When Nb3Mn in contact with a-HfO2 is calculated with r²SCAN with HSE06 band edges (remark: a learned potential made the glass; doubtful), the barrier height Φ_Bp is 4.09 eV.

We ran r²SCAN with HSE06 band edges on the 6H-SiC(0001)–RhO2 interface (remark: this method failed its lab check) and found that its barrier height Φ_Bn is 1.66 eV and its barrier height Φ_Bp is 1.25 eV.